DFT results

When the aqueous equilibrium [MnF2(H2O)4] + F⁻ ⇌ [MnF3(H2O)3]⁻ + H2O is calculated with r2SCAN-D4/SMD//B3LYP-D4 with no outer waters (remark: the same calculation in ωB97M-V/SMD missed its lab check; the method's mean absolute error on like measurements is 8.8 log units), the log10 of the binding constant at 25 °C is 10.0. We ran r2SCAN-D4//ωB97X-D3(BJ) on the reaction AlCl(NiPr2)(g) + e⁻ → AlCl⁺(g) + NiPr2(g) + 2e⁻ (remark: not checked against measurements) and found that its thermochemical threshold energy at 0 K is 10.92 eV. We ran HSE06 (partly with r2SCAN force constants) + T-matrix and Boltzmann transport on zinc incorporated on the boron sublattice in cubic BN (charge -1, defect conc. 1E20 cm-3, w/o free-carrier scattering) (remark: the same calculation in r2SCAN missed its lab check on dopants that give free carriers; the defect's scattering is probably a little low) and found that its lattice thermal conductivity at 200 K is 559 W/(m K), its lattice thermal conductivity at 400 K is 327 W/(m K) and its lattice thermal conductivity at 600 K is 278 W/(m K). When the etch step (*O)2SiF2 + CF2(g) → (*O)SiF2-CF2-*O (CF2 inserting into the Si-O back bond) on amorphous SiO2 surface with 4.1 fluorine atoms per square nanometer (site with one Si having initial d(Si–F) = 1.56, 1.58 Å and d(Si–O) = 1.60, 1.61 Å, breaking the 1.61 Å bond, cell area 1.45 nm²) is calculated with transition-state theory on HSE06-D3(BJ)//r2SCAN+rVV10 with a ωB97M-V cluster correction (remark: r2SCAN+rVV10 missed its lab check on barriers; one patch of a glass that a learned potential made; one site of one small amorphous model; the surface is metastable, as it has a lower form), the log10 of the rate of crossing the barrier in s⁻¹ (from the gas at 1 Torr, per free site, 25 °C) is -10.1, the log10 of the rate of crossing the barrier in s⁻¹ (from the gas at 1 Torr, per free site, 250 °C) is -5.4, the log10 of the rate of crossing the barrier in s⁻¹ (from the gas at 1 Torr, per free site, 600 °C) is -2.8, the log10 of the rate constant of crossing the barrier in s⁻¹ (from the adsorbed state, 25 °C) is -2.1 and the log10 of the rate constant of crossing the barrier in s⁻¹ (from the adsorbed state, 250 °C) is 3.5. We ran CCSD(T)//ωB97X-D3(BJ) on gaseous SnClI (name: chloroiodotin) (remark: not checked against measurements; probably a little low, as the bonds to iodine come out too short) and found that its vertical electron affinity is 1.50 eV and its anion vertical detachment energy is 1.83 eV. When TiO2 in the anatase structure with Ti-site substitution of 1 Sn per 8 f.u. ((101) film at -2% biaxial strain, space group Cm, the ideal anatase cell's axes) is calculated with DFT (LDA) (remark: not checked against measurements; includes local shifts around the defects), the mean polar displacement of Ti along a is 0.015 Å, the mean polar displacement of Ti along b is 0.000 Å, the mean polar displacement of Ti along c is 0.002 Å and the ionic polarization from formal charges is 1.1 μC/cm². When Ti-site Si in amorphous TiN (sample mean, one value per site) is calculated with PBEsol on r2SCAN geometries (remark: not checked against measurements; a learned potential made the glass; sites were chosen for an easy hop of the host's atom), the binding energy to a neighbouring Ti vacancy (positive if they attract) is 0.38 eV, the barrier to hop into a neighbouring Ti vacancy is 0.95 eV and the activation energy of the vacancy hop relative to Ti's own (barrier difference less binding) is -0.83 eV. We ran HSE06 ΔSCF on an O atom (bonded to 1 H at 0.97 Å and 1 Si at 1.60 Å with an angle of 125°; bonded to the added H; 1.2 Å into the amorphous SiO2 from the interface at the C face (000-1) of 4H-SiC) at interstitial H (charge 0; spin moment 1 μB; 1.0 Å into the amorphous SiO2 from the interface at the C face (000-1) of 4H-SiC) in a stack of nitrided 4H-SiC/SiO2 stack with (0001) and (000-1) interfaces (remark: atoms' shifts narrowly missed their lab check; one small model of the interface; the mean of any spin-split line; the H stays a proton, with its electrons on the stack's own atoms) and found that its core-level O 1s binding-energy shift (relative to the same atom without the defect) is -0.01 eV. When MeOH adsorbed on bare α-Al2O3(0001) (0.73 intact molecules per nm²) is calculated with RPA@PBEsol//r2SCAN+rVV10, the adsorption energy (negative if bound) is -1.49 eV. We ran r2SCAN + spin-orbit coupling on LiAg (I4_1/amd) (r²SCAN geometry) (remark: the lattice has imaginary phonons at 295 K in one or more functionals) and found that its ballistic conductance per area (across the (001) plane) is 0.711 ×10¹⁵ S/m², its ballistic conductance per area (across the (100) plane) is 0.668 ×10¹⁵ S/m², its ballistic conductance per area (across the (110) plane) is 0.715 ×10¹⁵ S/m², its ballistic conductance per area (across the (101) plane) is 0.698 ×10¹⁵ S/m² and its ballistic conductance per area (across the (111) plane) is 0.685 ×10¹⁵ S/m². We ran RPBE//rev-vdW-DF2 on the dissociation of adsorbed CH3NCH2 into adsorbed CH3NCH and H on Mo/Si-terminated tetragonal MoSi2(110) and found that its activation barrier from the adsorbed reactant is 0.63 eV and its energy of the transition state relative to the gas-phase reactant is -0.39 eV. We ran LAK on r2SCAN geometries on an O atom (bonded to 3 In; 2.72 Å from the defect) at an O vacancy (charge +2; the missing O was bonded to 2 In and 1 Zn; nearest metals In at 2.3 Å, In at 2.4 Å, Zn at 2.8 Å, In at 2.8 Å and In at 3.1 Å) in amorphous In-Ga-Zn-O (In:Ga:Zn = 2:1:2) (remark: such values missed their lab check; a learned potential made the glass) and found that its quadrupole coupling C_Q of ¹⁷O is 5.44 MHz.